MoReS4, neutral Mo-on-Re antisite (site 2 of 2) in a sheet, 36-atom cell, from the pure elements by r2SCAN (remark: doubtful: a missing or small moment may come from starting with too little spin, or none) → formation energy -1.27 eV